* bare m-HfO₂(001) surface, surface Hf atom (bonded to 5 O, and to O of the adsorbate; 0.8 Å below the adsorbate-free surface's top heavy atom; one of 2 alike) beside intact adsorbed O3, areal coverage of 0.95 per square nanometer: r2SCAN ΔSCF on r2SCAN+rVV10 geometries (remark: its lab check passed, but had no case like this; the surface is metastable, as it has a lower form; at best metastable, as a reacted form is lower; a bond of the surface opens; less sure for a transition metal in a compound) XPS chemical shift of Hf 4f7/2 from the substrate component 0.00 eV, ΔBE_initial(Hf 4f7/2) vs. substrate peak -0.15 eV, relaxation contribution to the Hf 4f7/2 chemical shift with respect to the substrate peak 0.15 eV